{"formula": "CuLa5GeS4", "sg": "R3m, #160", "xc": "r2SCAN, for the best-conducting or the mean polarisation", "remark": "above a zero of ε1 at 1.83 eV that is too damped to count", "energy of the lowest-lying plasmon mode for the most conducting or the mean polarization [eV]": 12.00}
{"formula": "GaGe2", "sg": "I41/amd", "case": "wavelength: 830, thickness: 10", "xc": "r2SCAN, for the best-conducting or the mean polarisation", "remark": "above a zero of ε1 at 2.15 eV that is too damped to count", "energy of the lowest-lying plasmon mode for the most conducting or the mean polarization [eV]": 15.33}
{"formula": "Hf2Mo2C3", "sg": "C2/m", "xc": "r2SCAN, for the best-conducting or the mean polarisation", "remark": "above a zero of ε1 at 1.77 eV that is too damped to count", "energy of the lowest-lying plasmon mode for the most conducting or the mean polarization [eV]": 22.72}
{"formula": "RbCs5O", "sg": "Immm, #71", "xc": "r2SCAN, for the best-conducting or the mean polarisation", "energy of the lowest-lying plasmon mode for the most conducting or the mean polarization [eV]": 2.40}